According to PBEsol, ZrSc2SrO6 in P4/mmm has a formation energy from the elements of -2.98 eV/atom.
According to PBE+D3(BJ), B1 CdSe has a B_0 of 69 GPa. As measured, it has a bulk modulus of 74 GPa (6-coordinate, high-pressure phase).
At the PBE level, InAlSb2 in P-4m2 (+0.8% uniaxial strain along [001]) shows a strain energy per atom of 0.326 meV/atom and a uniaxial stress (tension positive) of 0.370 GPa.
At the LAK level, BAlAsSb in Pm (remark: doubtful: it includes the strain energy of another functional's geometry) shows a formation energy from the elements of 0.14 eV/atom.